Calculated properties

We ran r2SCAN+rVV10 on NbSeO5 [P1] and found that its n-type DOS effective mass is 3.4 m0, its electron effective density of states (Nc) at 300 K is 1.6e+20 cm^-3, its energy difference between the first and second conduction bands is 0.27 eV, its hole mass is 3.5 m0, its m*_DOS,h is 6.3 m0 and its effective density of states in the valence band at 300 K is 4e+20 cm^-3.

When BaLaFeO4 [Pnma] is calculated with r2SCAN+U, the n-type DOS effective mass is 12 m0, the electron effective density of states (Nc) at 300 K is 1e+21 cm^-3, the ΔE to next CB (same spin) is 0.00 eV, the hole mass is 3.4 m0, the m*_DOS,h is 4.2 m0 and the effective density of states in the valence band at 300 K is 2.2e+20 cm^-3.

When Fr5AgO2Se [P4/mmm] is calculated with r2SCAN+rVV10, the n-type DOS effective mass is 0.43 m0, the electron effective density of states (Nc) at 300 K is 7.2e+18 cm^-3, the energy difference between the first and second conduction bands is 1.42 eV, the hole mass is 1.7 m0, the m*_DOS,h is 7.9 m0 and the effective density of states in the valence band at 300 K is 5.5e+20 cm^-3.

We ran DFT (r2SCAN) on GdScO3 [Imma] and found that its n-type DOS effective mass is 19 m0, its electron effective density of states (Nc) at 300 K is 2.1e+21 cm^-3, its ΔE to next CB (same spin) is 0.00 eV, its hole mass is 1.3 m0, its m*_DOS,h is 1.3 m0 and its effective density of states in the valence band at 300 K is 3.9e+19 cm^-3.